Computed values

crystal  symmetry  method  bulk elastic modulus [GPa]
TaWMo₂N₄  Amm2, #38  PET-OMat-S (machine-learned potential)  359
ordered Cd₀.₈Mg₀.₂Te  R-3m, #166  PBEsol  55
YAlN₂  C2/m, #12  PBEsol  129
IrPtSi  F-43m  PET-OMAD-S (machine-learned potential)  243
SrYAu₂Zn₂  P-3m1, #164  PBEsol  64
Ti2FeIr2NiAl2  P-4m2  PBEsol  222
RhAl₃  P6₃/mmc, #194  HSE06  150
Ag7Si  Fm-3m  HSE06  93